{"compound": "GeH2I⁻ formation by electron attachment to gas-phase GeH3I with loss of a neutral hydrogen atom", "method": "ωB97M-V//ωB97X-D3(BJ)", "remark": "not checked against measurements", "thermochemical reaction threshold ΔE(0 K) [eV]": 0.85}
{"compound": "RuH(PF3)4⁻ formation by electron attachment to gas-phase RuH2(PF3)4 with loss of a neutral hydrogen atom", "method": "B2GP-PLYP-D3(BJ)//ωB97X-D3(BJ)", "remark": "not checked against measurements", "thermochemical reaction threshold ΔE(0 K) [eV]": -0.54}
{"compound": "CF2Cl⁻ formation by electron attachment to gas-phase CHF2Cl with loss of a neutral hydrogen atom", "method": "ωB97M-V//ωB97X-D3(BJ)", "remark": "not checked against measurements", "thermochemical reaction threshold ΔE(0 K) [eV]": 2.23}
{"compound": "TaCl3 + H⁺ + 2e⁻ channel in the electron ionization of gas-phase TaHCl3", "method": "B2GP-PLYP-D3(BJ)//ωB97X-D3(BJ)", "remark": "not checked against measurements; a ground state's spin is unsure", "thermochemical reaction threshold ΔE(0 K) [eV]": 16.36}
{"compound": "the gas-phase ion-pair formation e⁻ + YF → Y⁺ + F⁻ + e⁻", "method": "PBE0-D3(BJ)//ωB97X-D3(BJ)", "remark": "not checked against measurements; a ground state's spin is unsure", "thermochemical reaction threshold ΔE(0 K) [eV]": 9.72}
{"compound": "electron-attachment-induced cleavage of vapor-phase VOF into neutral VO and the atomic fluorine anion", "method": "ωB97M-V//ωB97X-D3(BJ)", "remark": "not checked against measurements", "thermochemical reaction threshold ΔE(0 K) [eV]": 2.45}
{"compound": "gas-phase dissociative electron attachment e⁻ + IrMeF2 → IrF2⁻ + CH3", "method": "PBE0-D3(BJ)//ωB97X-D3(BJ)", "remark": "not checked against measurements", "thermochemical reaction threshold ΔE(0 K) [eV]": -0.04}
{"compound": "gas-phase dissociative ionization e⁻ + SnMe3Ph → SnMe2Ph + CH3⁺ + 2 e⁻", "method": "B2GP-PLYP-D3(BJ)//ωB97X-D3(BJ)", "remark": "not checked against measurements", "thermochemical reaction threshold ΔE(0 K) [eV]": 12.68}
{"compound": "gas-phase dissociative ionization e⁻ + SbH2(tBu) → SbH(tBu)⁺ (rearranged) + H + 2 e⁻", "method": "r²SCAN-D4//ωB97X-D3(BJ)", "remark": "not checked against measurements", "thermochemical reaction threshold ΔE(0 K) [eV]": 10.30}
{"compound": "gas-phase dissociative electron attachment e⁻ + As2 → As⁻ + As", "system": "parent molecule: diarsenic", "method": "ωB97M-V//ωB97X-D3(BJ)", "remark": "not checked against measurements", "thermochemical reaction threshold ΔE(0 K) [eV]": 2.83}
{"compound": "gas-phase ion-pair formation e⁻ + Si(allyl)(OMe)3 → Si(allyl)(OMe)2⁺ (rearranged) + OCH3⁻ + e⁻", "method": "B2GP-PLYP-D3(BJ)//ωB97X-D3(BJ)", "remark": "not checked against measurements", "thermochemical reaction threshold ΔE(0 K) [eV]": 9.57}
{"compound": "CuBr⁻ formation by electron attachment to gas-phase CuBr2 with loss of a neutral bromine atom", "method": "r²SCAN-D4//ωB97X-D3(BJ)", "remark": "not checked against measurements; the double hybrid and the other functionals disagree", "thermochemical reaction threshold ΔE(0 K) [eV]": 1.21}